NaSrMg2F7 (Imma) | r²SCAN | volume: 12.8 Å³/atom